First-principles data

RPBE run on Al2Ag3Rb in Cmcm, (110) surface (remark: relaxed again to a volume 8% larger than its try's) finished: ΔE_O (RPBE) = -1.827 eV, OOH adsorption energy (RPBE) = 3.10 eV, ΔE_O* − ΔE_OOH* from RPBE = -4.93 eV
RPBE run on BaYCuSe3 in Cmcm, (130) surface finished: ΔE_O (RPBE) = 1.59 eV, CO adsorption energy (RPBE) = -0.44 eV, ΔE_O* − ΔE_CO* from RPBE = 2.03 eV
RPBE run on AlPd5P in P4/mmm, (112) surface finished: ΔE_O (RPBE) = 0.42 eV
RPBE run on 1T-IrTe2, (0001) surface finished: ΔE_O (RPBE) = 2.00 eV
RPBE run on AlTi2 in I4/mcm, (110) surface finished: ΔE_O (RPBE) = -2.264 eV
RPBE run on VZrN in P4/nmm, (001) surface finished: ΔE_O (RPBE) = 0.07 eV, CO adsorption energy (RPBE) = -0.49 eV, ΔE_O* − ΔE_CO* from RPBE = 0.56 eV
RPBE run on Ir4Fe in I4/m, (121) surface finished: ΔE_O (RPBE) = 0.53 eV, ΔE_C (RPBE) = 1.50 eV, carbon adsorption energy minus oxygen adsorption energy calculated with the RPBE functional = 0.97 eV
RPBE run on CuK5As2 in P63/mmc, (0001) surface (remark: relaxed again to a volume 13% larger than its try's) finished: ΔE_O (RPBE) = 0.41 eV, CO adsorption energy (RPBE) = -0.23 eV, ΔE_O* − ΔE_CO* from RPBE = 0.64 eV